Calculated properties

* tetragonal CaSc2In9 (No. 123): DFT (r2SCAN) field gradient Vzz (Ca) 0.77 ×10²¹ V/m², field gradient's asymmetry (Ca) 0.00, quadrupole coupling size (Ca) 0.755 MHz, highest NQR line (Ca) 0.162 MHz, field gradient Vzz (Sc) -0.49 ×10²¹ V/m², field gradient's asymmetry (Sc) 0.00
* orthorhombic Nb4GaC2 (No. 63): DFT (r2SCAN) field gradient Vzz (Ga) 0.79 ×10²¹ V/m², field gradient's asymmetry (Ga) 0.55, quadrupole coupling size (Ga) 3.26 MHz, highest NQR line (Ga) 1.71 MHz, field gradient Vzz (C) -0.67 ×10²¹ V/m², field gradient's asymmetry (C) 0.09
* orthorhombic neodymium gallate: DFT (r2SCAN) field gradient Vzz (Ga) 0.73 ×10²¹ V/m², field gradient's asymmetry (Ga) 0.97, quadrupole coupling size (Ga) 3.02 MHz, highest NQR line (Ga) 1.73 MHz
* CaSiTeO6 (P-31c): DFT (r2SCAN) field gradient Vzz (Te) 3.92 ×10²¹ V/m², field gradient's asymmetry (Te) 0.00, field gradient Vzz (O) 10.0 ×10²¹ V/m², field gradient's asymmetry (O) 0.77, quadrupole coupling size (O) 6.21 MHz, highest NQR line (O) 1.71 MHz
* La2Au3Al (Fmmm): DFT (r2SCAN) field gradient Vzz (Al) 4.06 ×10²¹ V/m², field gradient's asymmetry (Al) 0.10, quadrupole coupling size (Al) 14.4 MHz, highest NQR line (Al) 4.31 MHz
* Sr2Ag(BO3)2 (C2/m): DFT (r2SCAN) field gradient Vzz (Ag) 6.98 ×10²¹ V/m², field gradient's asymmetry (Ag) 0.99, field gradient Vzz (Sr) 4.91 ×10²¹ V/m², field gradient's asymmetry (Sr) 0.58, quadrupole coupling size (Sr) 36.2 MHz, highest NQR line (Sr) 5.86 MHz
* Ca4S3Cl2 (C2/m): r2SCAN+rVV10 field gradient Vzz (Cl) 2.04 ×10²¹ V/m², field gradient's asymmetry (Cl) 0.29, quadrupole coupling size (Cl) 4.04 MHz, highest NQR line (Cl) 2.05 MHz
* monoclinic SrSnSe2 (No. 11): r2SCAN+rVV10 field gradient Vzz (Sr) 1.83 ×10²¹ V/m², field gradient's asymmetry (Sr) 0.44, quadrupole coupling size (Sr) 13.5 MHz, highest NQR line (Sr) 2.21 MHz, field gradient Vzz (Sn) 6.62 ×10²¹ V/m², field gradient's asymmetry (Sn) 0.38
* rhombohedral Hf3Zr3Al2 (No. 155): DFT (r2SCAN) field gradient Vzz (Hf) 26.5 ×10²¹ V/m², field gradient's asymmetry (Hf) 0.00, quadrupole coupling size (Hf) 2156 MHz, highest NQR line (Hf) 462 MHz, field gradient Vzz (Zr) 12.8 ×10²¹ V/m², field gradient's asymmetry (Zr) 0.00
* orthorhombic Ag2Al (No. 62): DFT (r2SCAN) field gradient Vzz (Al) 0.40 ×10²¹ V/m², field gradient's asymmetry (Al) 0.93, quadrupole coupling size (Al) 1.44 MHz, highest NQR line (Al) 0.384 MHz
* orthorhombic Y5Rh2Pt2 (No. 64): DFT (r2SCAN) field gradient Vzz (Rh) -7.46 ×10²¹ V/m², field gradient's asymmetry (Rh) 0.10
* hexagonal PrCo3Ga2 (No. 191): DFT (r2SCAN) field gradient Vzz (Ga) -9.33 ×10²¹ V/m², field gradient's asymmetry (Ga) 0.76, quadrupole coupling size (Ga) 38.6 MHz, highest NQR line (Ga) 21.1 MHz